Relaxed structures from a DFT study of the gas-phase ligand exchange Rh(acac)(cod) + Al(CH3)2Cl → Rh(cod)Cl + Al(acac)(CH3)2; acac: acetylacetonate, cod: 1,5-cyclooctadiene

They can include metastable forms and fragments. Learned potentials proposed many of the starting structures.

The products' complex (1 Al, 15 C, 1 Cl, 25 H, 2 O and 1 Rh atoms, singlet), relaxed in ωB97X-D3(BJ):
45
pbc="F F F"
Rh 0.597 0.907 -1.317
C -1.25 0.351 3.635
H -0.212 0.716 3.695
H -1.377 -0.499 4.318
H -1.904 1.18 3.945
C -1.555 -0.007 2.205
O -1.478 0.951 1.37
C -1.885 -1.327 1.856
H -1.944 -2.081 2.64
C -2.144 -1.702 0.529
C -2.505 -3.124 0.191
H -3.5 -3.132 -0.279
H -1.792 -3.506 -0.556
H -2.508 -3.779 1.072
O -2.084 -0.904 -0.463
C 2.345 1.446 -0.28
H 2.272 2.513 -0.044
C 1.603 0.567 0.524
H 0.989 1.028 1.302
C 1.97 -0.893 0.755
H 3.066 -0.998 0.73
H 1.664 -1.179 1.773
C 1.307 -1.848 -0.252
H 1.921 -2.757 -0.388
H 0.349 -2.187 0.163
C 1.027 -1.211 -1.596
H 0.137 -1.58 -2.115
C 1.947 -0.483 -2.338
H 1.723 -0.318 -3.398
C 3.381 -0.247 -1.892
H 3.719 -1.094 -1.277
H 4.038 -0.238 -2.775
C 3.547 1.079 -1.127
H 4.461 1.058 -0.504
H 3.695 1.895 -1.853
Al -1.789 0.938 -0.488
C -3.544 1.796 -0.625
H -3.699 2.311 -1.587
H -3.698 2.539 0.178
H -4.349 1.047 -0.527
C -0.296 2.694 -0.619
H 0.278 3.284 -1.359
H -1.329 3.051 -0.783
H 0 2.997 0.395
Cl -1.194 0.745 -2.833

An intermediate (1 Al, 15 C, 1 Cl, 25 H, 2 O and 1 Rh atoms, singlet), relaxed in ωB97X-D3(BJ):
45
pbc="F F F"
Rh -0.302 -0.692 0.925
C 0.397 1.283 -3.564
H 0.851 0.854 -4.467
H 1.064 2.051 -3.142
H -0.547 1.781 -3.835
C 0.11 0.247 -2.51
O -0.357 0.708 -1.387
C 0.336 -1.089 -2.753
H 0.714 -1.361 -3.739
C 0.016 -2.18 -1.869
C 0.077 -3.57 -2.466
H -0.733 -3.684 -3.204
H 1.029 -3.723 -2.996
H -0.043 -4.325 -1.678
O -0.317 -2.092 -0.673
C -0.143 0.811 2.367
H -0.934 1.538 2.164
C -0.547 -0.401 2.967
H -1.619 -0.506 3.174
C 0.341 -1.328 3.771
H 0.493 -0.93 4.791
H -0.197 -2.282 3.888
C 1.681 -1.589 3.068
H 2.437 -0.85 3.37
H 2.078 -2.57 3.372
C 1.513 -1.563 1.556
H 1.553 -2.537 1.055
C 1.754 -0.43 0.759
H 1.983 -0.604 -0.3
C 2.132 0.946 1.27
H 1.978 1.649 0.437
H 3.208 0.985 1.52
C 1.265 1.387 2.461
H 1.203 2.486 2.479
H 1.726 1.097 3.417
Al -1.935 1.46 -0.914
C -1.596 3.119 0.073
H -1.676 3.99 -0.602
H -0.586 3.146 0.514
H -2.319 3.283 0.891
C -3.162 1.419 -2.442
H -3.111 0.459 -2.985
H -2.965 2.225 -3.171
H -4.208 1.542 -2.111
Cl -2.643 -0.163 0.518

The reactants' complex (1 Al, 15 C, 1 Cl, 25 H, 2 O and 1 Rh atoms, singlet), relaxed in ωB97X-D3(BJ):
45
pbc="F F F"
Rh -0.114 -0.003 0.788
C -1.229 -0.003 -3.403
H -2.09 -0.428 -3.935
H -0.316 -0.172 -3.994
H -1.359 1.086 -3.302
C -1.051 -0.597 -2.036
O -0.018 -0.104 -1.366
C -1.883 -1.575 -1.565
H -2.653 -1.94 -2.246
C -1.77 -2.26 -0.295
C -2.481 -3.583 -0.164
H -3.51 -3.512 -0.547
H -1.952 -4.332 -0.776
H -2.485 -3.909 0.884
O -1.138 -1.844 0.693
C 1.114 1.685 1.028
H 1.868 1.642 0.238
C -0.183 2.075 0.643
H -0.326 2.3 -0.421
C -1.239 2.658 1.563
H -1.021 3.722 1.775
H -2.197 2.64 1.02
C -1.378 1.846 2.857
H -0.708 2.232 3.64
H -2.399 1.949 3.256
C -1.08 0.373 2.608
H -1.947 -0.297 2.629
C 0.181 -0.22 2.826
H 0.196 -1.301 3.008
C 1.434 0.518 3.255
H 2.282 -0.162 3.085
H 1.408 0.729 4.34
C 1.661 1.807 2.445
H 2.739 2.019 2.394
H 1.206 2.676 2.946
Al 1.768 -0.598 -1.778
C 1.667 -1.984 -3.166
H 0.845 -2.702 -3.001
H 2.603 -2.569 -3.15
H 1.564 -1.587 -4.191
C 2.773 1.055 -2.122
H 3.555 1.24 -1.367
H 2.124 1.948 -2.147
H 3.279 1.003 -3.102
Cl 2.258 -1.521 0.153

The reactants' complex (1 Al, 15 C, 1 Cl, 25 H, 2 O and 1 Rh atoms, singlet), relaxed in ωB97X-D3(BJ):
45
pbc="F F F"
Rh 0.663 0.4 0.179
C 2.118 -1.585 -3.464
H 2.472 -2.627 -3.452
H 2.966 -0.894 -3.554
H 1.461 -1.47 -4.342
C 1.324 -1.277 -2.219
O 1.588 -0.225 -1.611
C 0.313 -2.237 -1.829
H 0.358 -3.213 -2.315
C -0.751 -2.006 -1.002
C -1.774 -3.067 -0.72
H -2.765 -2.708 -1.037
H -1.549 -4.011 -1.23
H -1.818 -3.235 0.368
O -0.996 -0.848 -0.4
C -0.253 1.28 1.851
H -1.318 1.369 1.62
C 0.218 -0.008 2.173
H -0.527 -0.813 2.16
C 1.472 -0.316 2.967
H 1.295 -0.152 4.047
H 1.684 -1.391 2.847
C 2.676 0.494 2.468
H 2.759 1.45 3.004
H 3.608 -0.052 2.679
C 2.571 0.753 0.97
H 3.264 0.183 0.34
C 2.036 1.933 0.415
H 2.36 2.195 -0.6
C 1.419 3.071 1.203
H 0.875 3.702 0.484
H 2.206 3.705 1.65
C 0.433 2.574 2.274
H -0.334 3.343 2.448
H 0.937 2.428 3.241
Al -2.337 0.339 -1.033
C -3.553 0.712 0.464
H -4.601 0.546 0.16
H -3.484 1.754 0.818
H -3.366 0.057 1.333
C -3.043 -0.442 -2.691
H -2.258 -0.888 -3.327
H -3.511 0.36 -3.288
H -3.821 -1.209 -2.532
Cl -1.019 2.028 -1.514
